Computed values

crystal	symmetry	theory	remark	result
CdMg3O4	Amm2, #38	RPBE+D3	doubtful: it includes the strain energy of another functional's geometry	formation energy -2.1 eV per atom
CaMgCo4S8	F-43m, #216	PBEsol	-	volume 17 Å³ per atom